Calculated properties

B3LYP-D4/C-PCM with no outer waters run on YF6³⁻ (aq), octahedral structure, 2S + 1 = 1 finished: Y-F distance = 2.204 Å